First-principles data

We ran PET-OMat-S (machine-learned potential) on the (11-20) surface of MgHgZn2S4 in R3m (3.9 Å film) and found that its γ$_{surf}$ is 0.26 J m⁻².
We ran LDA on the (11-20) surface of AlBNP in P3m1 (7.9 Å film) (remark: doubtful: it includes the strain energy of another functional's geometry) and found that its γ$_{surf}$ is 1.64 J m⁻².
When an Ac1 H1 O2(100) slab in P2$_{1}$, no. 4 (4.2 Å film) is calculated with HISS (remark: doubtful: it includes the strain energy of another functional's geometry), the γ$_{surf}$ is 0.51 J m⁻².
We ran HSE on a Fe1 Mn4 Ta5(101) slab in P4/mmm, no. 123 (8.9 Å film) (remark: doubtful: it includes the strain energy of another functional's geometry) and found that its γ$_{surf}$ is 2.15 J m⁻².
When the (010) surface of Mn2PAs in Pmn21 (10.6 Å film) is calculated with GGA-PBEsol, the γ$_{surf}$ is 2.21 J m⁻².
We ran LDA on a K1 P3 Zn4(11$\bar{2}$0) slab in R$\bar{3}$m, no. 166 (4.0 Å film) (remark: doubtful: it includes the strain energy of another functional's geometry) and found that its γ$_{surf}$ is 0.57 J m⁻².
We ran MACE-MPA-0 (machine-learned potential) on a Ni2 Sc1 Zr2(100) slab in P4/mbm, no. 127 (7.3 Å film) and found that its γ$_{surf}$ is 1.51 J m⁻².
When an Al2 Ca1 Zn4(101) slab in I4/mmm, no. 139 (4.1 Å film) is calculated with optB88-vdW (remark: doubtful: it includes the strain energy of another functional's geometry), the γ$_{surf}$ is 0.87 J m⁻².
When the (11-20) surface of MgCd2ZnS4 in R3m (6.0 Å film) is calculated with GGA-PBEsol, the γ$_{surf}$ is 0.50 J m⁻².
We ran HSE on the (100) surface of ScNiSi3 in Cmmm (3.8 Å film) (remark: doubtful: it includes the strain energy of another functional's geometry) and found that its γ$_{surf}$ is 1.64 J m⁻².
We ran HSE on an Al4 Au1 Ba2 Pt1(010) slab in Amm2, no. 38 (4.3 Å film) (remark: doubtful: it includes the strain energy of another functional's geometry) and found that its γ$_{surf}$ is 1.04 J m⁻².
When a Cd1 Pb2 S3(001) slab in Cmcm, no. 63 (5.8 Å film) is calculated with HSE, the γ$_{surf}$ is 0.08 J m⁻².
We ran TM on a cristobalite-type GeO$_{2}$(100) slab in P4$_{1}$2$_{1}$2, no. 92 (10.0 Å film) (remark: doubtful: it includes the strain energy of another functional's geometry) and found that its γ$_{surf}$ is 0.45 J m⁻².
We ran r²SCAN on an Au1 Bi1 Pd2(110) slab in Fm$\bar{3}$m, no. 225 (9.3 Å film) and found that its γ$_{surf}$ is 0.76 J m⁻².
We ran MACE-MPA-0 (machine-learned potential) on the (010) surface of CuP4 in P21/c (9.7 Å film) and found that its γ$_{surf}$ is 0.52 J m⁻².
When a C2 Ta3(10$\bar{1}$1) slab in R$\bar{3}$c, no. 167 (9.0 Å film) is calculated with PET-OMat-S (machine-learned potential), the γ$_{surf}$ is 3.16 J m⁻².
When the (010) surface of Zn3Se2Te in Cc (18.4 Å film) is calculated with GGA-PBEsol, the γ$_{surf}$ is 0.36 J m⁻².
When an Al1 Mg2 Zn2(100) slab in P4/mbm, no. 127 (13.2 Å film) is calculated with PET-OMAD-S (machine-learned potential), the γ$_{surf}$ is 0.98 J m⁻².
We ran PET-MAD-S 1.6 (machine-learned potential) on the (100) surface of Ga2Al3As3Sb2 in I-4m2 (4.2 Å film) and found that its γ$_{surf}$ is 0.56 J m⁻².
When a Fe8 Sn1(001) slab in I4/mmm, no. 139 (5.3 Å film) is calculated with HSE (remark: doubtful: it includes the strain energy of another functional's geometry), the γ$_{surf}$ is 0.30 J m⁻².
When the (11-20) surface of Y3Sb2Se in P-3m1 (8.5 Å film) is calculated with r2SCAN+D3(BJ)-ATM (remark: doubtful: it includes the strain energy of another functional's geometry), the γ$_{surf}$ is 1.17 J m⁻².
We ran GGA-PBEsol on an Ag1 La2 Si1(010) slab in P2$_{1}$/m, no. 11 (6.6 Å film) and found that its γ$_{surf}$ is 1.01 J m⁻².
We ran LDA on a Ba2 Bi1(100) slab in I4/mmm, no. 139 (5.2 Å film) (remark: doubtful: it includes the strain energy of another functional's geometry) and found that its γ$_{surf}$ is 0.60 J m⁻².
We ran GGA-PBEsol on a Ge2 Pt7 Zr1(100) slab in I4/mmm, no. 139 (4.0 Å film) and found that its γ$_{surf}$ is 2.00 J m⁻².
We ran r2SCAN+SOC on a C1 Hf1 Si1 Zr1(110) slab in P4/mmm, no. 123 (5.0 Å film) (remark: doubtful: it includes the strain energy of another functional's geometry) and found that its γ$_{surf}$ is 1.06 J m⁻².
When the (110) surface of CoPt4Ni in P4/mmm (7.7 Å film) is calculated with AM05 (remark: doubtful: it includes the strain energy of another functional's geometry), the γ$_{surf}$ is 2.54 J m⁻².
When a Be1 S2 Zn1(110) slab in I$\bar{4}$2d, no. 122 (7.2 Å film) is calculated with GGA-PBEsol, the γ$_{surf}$ is 0.63 J m⁻².
When the (101) surface of VMoRu in P4/nmm (11.5 Å film) is calculated with SOGGA (remark: doubtful: it includes the strain energy of another functional's geometry), the γ$_{surf}$ is 3.43 J m⁻².
We ran HSE on a Po1 Sn1(110) slab in F$\bar{4}$3m, no. 216 (10.2 Å film) (remark: doubtful: it includes the strain energy of another functional's geometry) and found that its γ$_{surf}$ is 0.04 J m⁻².
When an ordered Ga$_{0.75}$Al$_{0.25}$As(11$\bar{2}$0) slab in P3m1, no. 156 (8.0 Å film) is calculated with SevenNet-0 (machine-learned potential), the γ$_{surf}$ is 0.49 J m⁻².
We ran GGA-PBEsol on a Cu6 Ta1 Ti2(11$\bar{2}$0) slab in P6/mmm, no. 191 (10.9 Å film) and found that its γ$_{surf}$ is 2.52 J m⁻².
When a Co2 Cu1 Ni1(100) slab in I$\bar{4}$m2, no. 119 (5.3 Å film) is calculated with HSE12s (remark: doubtful: it includes the strain energy of another functional's geometry), the γ$_{surf}$ is 1.40 J m⁻².